We ran MEAM (force field) on orthorhombic Co4Pd3 in Immm, no. 71 (remark: doubtful: it relaxed to a cell whose proportions differ from the given one's by over 8%) and found that its volume is 12.8 Å³ per atom.